DFT results

[r2SCAN + transition-state theory] oxygen vacancy in amorphous In₂O₃, simulation cell of 180 atoms, sample ID 6 (remark: a learned potential made the glass; not checked against measurements; corrected for the glass's own relaxation): common logarithm of the pre-exponential diffusion constant D₀ in cm² s⁻¹, charge state +2, 100 to 400 °C = -1.0
[PBE0-D3(BJ)/SMD//B3LYP-D4] the aqueous cleavage of the Si-O bond of Si(OH)3-OSiH3 (a cluster model of SiO2) by H3PO4 with H3O⁺, 3 further explicit waters, etchant at 1 mol/L, its parts already together, associative path (remark: this method missed its lab check): relative free energy of the product complex (PC) at 25 °C, with the sum of the isolated reactants set to zero = 31.0 kJ/mol
[r2SCAN on r2SCAN+rVV10 geometries] clean Ru(0001), S atom (bonded to C, and to Ru of the surface) of intact adsorbed COS, adsorbate coverage of 0.99 per nm² (remark: at best metastable, as a reacted form is lower): ground-state Bader charge of S = 0.42 e, final-state Bader charge of S, including the core-hole charge = 0.10 e, change in adsorbate Bader electron population from the ground state to the core-hole state (overestimates electron transfer) = 0.72
[r2SCAN meta-GGA] cubic Y2O3 (Ia-3), Fe on Y's site, on the Y site with 6 O neighbours at a mean 2.28 Å, net spin 4 μB at charge -1 and 3 μB at charge -2, in a metastable form at charge -1 (remark: a real capture probably passes through an excited state; from an extrapolated curve; such barriers missed their lab check, and real ones can be far lower): activation barrier for capture of an electron at charge -1, Marcus model = 0.12 eV
[r2SCAN+rVV10] α-AlF3(01-12) at its sixfold site, ligand transfer F* + TiCl4 → Cl* + TiFCl3, which hands Cl to a top Al atom (originally bonded to 6 F; already with 2 Cl in place of as many F), 1.92 nm² cell (remark: the ligand ends on another atom): difference in zero-point vibrational energy between the separated products and the separated reactants = -0.01 eV
[HSE06+rVV10 on r2SCAN+rVV10 geometries] one lead atom on an unsupported 1T-TiS₂ monolayer with two sulfur vacancies, one on each side, at the closest possible distance (remark: the same calculation in r2SCAN+rVV10 missed its lab check; the empty opening is metastable): E_ads at the most favorable site, referenced to the isolated atom, positive for binding = 3.03 eV, ETS (through-sheet penetration, free atom = 0) = -1.47 eV, most favorable site energy, adatom on the perfect sheet as reference = -0.02 eV, transition-state energy for passing through the sheet, relative to an adatom on the pristine sheet = 1.54 eV
[RPBE//rev-vdW-DF2] the reaction W(CH2)(CH3)5* → W(CH3)5* + CH2* on W(110) (remark: this method puts whole depositions too far uphill): reaction energy with each species adsorbed separately = -1.55 eV
[DFT (PBEsol)] S diffusion along the coincidence interface of Cu(111) with C-terminated 3C-SiC(-1-1-1), 13:9 heterointerface supercell, azimuthal angle 13.9°, misfit strain of -1.4% and -1.4% accommodated in SiC (remark: the same calculation in r2SCAN missed its lab check; an idealized interface): energy of the segregated solute minus that at its most stable site in bulk Cu = -0.97 eV
[r2SCAN molecular dynamics] initially clean Ge(100)-p(2×2) (asymmetric dimers) with 1.6 F/nm² added, recoil ejection of GeF from the surface, recoil: 5.713 eV to whole GeF, direction: outward normal, Ge-Ge bonds to surface: 3, depth of group's Ge below highest atom: 1.68 Å, cell: 1.28 nm², temperature: 0 K, one trajectory: change in potential energy ΔU at t = 176.94 fs = 4.55 eV, change in potential energy ΔU at t = 225.97 fs = 4.84 eV
[DFT (PBEsol)] a-Si₃N₄ surface model with NH₂ and NH terminations (areal densities of 4.3 and 4.3 nm⁻², respectively), band of the bend of NH bonded to two Si (mixed with the antisymmetric Si-N stretch of NH bonded to two Si; the higher in wavenumber of 2 such; one mode per cell) at the reacting site before the step N-H* + Hf(NMe2)4 → N-Hf(NMe2)3* + HNMe2, simulation cell of 1.2 nm² (remark: not checked against measurements; one small patch, and a learned potential made the glass; rough, from few k-points): IR band intensity per simulation cell (sum over both field directions parallel to the surface) = 720 km/mol
[r2SCAN+rVV10] scandium-doped wurtzite Zn₀.₆₇Mg₀.₃₃O (8.33% of the cation sites) with 4.17% compensating cation vacancies, zero pressure, one Zn₂₆Mg₁₆Sc₄O₄₈ SQS: volume per cation site = 23.43 Å³, axial ratio c/a = 1.504, average internal parameter u = 0.4117
[optB88-vdW//rev-vdW-DF2] dissociation of adsorbed SiH₃CH₃ into adsorbed SiH₂CH₃ and H on the Si-terminated C54-TiSi₂(111) surface precovered with 1.7 C₆H₆/nm², A = 1.82 nm² (remark: the same calculation in rev-vdW-DF2 missed its lab check on clean surfaces' barriers): Ea of the reverse step, with the products adsorbed apart as the reference = 0.38 eV
[DD-PBE0 on HSE06 geometries] hexagonal La₂O₃, Zr–O complex (Zr_La–Oᵢ), charge 0, spin 1/2, about Cs symmetry, nucleus: La with 7 O at 2.28 to 2.78 Å, 5.51 Å from the atom with the most spin (remark: this charge is never the stable one; the isotropic part lacks core polarization): ¹³⁹La isotropic hyperfine coupling constant = 4.23 MHz, ¹³⁹La dipolar hyperfine term A_dip (A∥ = A_iso + 2A_dip) = 0.60 MHz
[HSE06-D3(BJ)//r2SCAN+rVV10 with a ωB97M-V cluster correction] otherwise H-covered Si(001)-2×1, reaction B(C2H5)2* → BH(C2H5)* + C2H4(g) (β-hydride elimination; the group's β H atom goes to the B atom that bore the alkyl) at the two atoms of one dimer (Si-B(C2H5)2 and Si-H), 2.36 nm² cell (remark: not checked against measurements): energy of the separated products relative to the initial state = 1.64 eV
[r2SCAN meta-GGA] amorphous phase of In-Ga-Zn-O with 5:1:3 cation stoichiometry, O atom (bonded to 1 In and 3 Zn; 3.88 Å from the defect) at interstitial H (charge -1; as a hydroxyl; nearest metals In at 2.3 Å, Zn at 2.5 Å, In at 2.5 Å, In at 2.7 Å and Zn at 3.0 Å) (remark: not checked against measurements; a learned potential made the glass; metals trap two of the electrons, and in HSE06 such forms are almost never as stable as charge +1; includes a lasting rearrangement of the glass; without the cell's charged background, about 0.2 eV higher per unit of positive charge; with the core hole its sign may differ): initial-state O 1s core-level binding energy shift relative to the O average in the defect-free film = -0.30 eV, O 1s binding energy shift without final-state effects, relative to the same atom in the absence of the defect = -0.15 eV
[LAK ΔSCF on r2SCAN geometries] amorphous In-Ga-Zn oxide (In:Ga:Zn = 10:1:1), Zn atom (neighbours O at 1.93, 1.97, 2.01 and 2.02 Å; nearest metal In at 3.07 Å; 2.23 Å from the defect) at an O vacancy (charge +2; the missing O was bonded to 2 In and 1 Zn; nearest metals Zn at 2.2 Å, In at 2.3 Å, In at 2.9 Å, Ga at 3.0 Å and In at 3.6 Å) (remark: not checked against measurements; a learned potential made the glass; without the cell's charged background, about 0.2 eV higher per unit of positive charge): EB(Zn 2p) − ⟨EB(Zn 2p, defect-free film)⟩ = 0.05 eV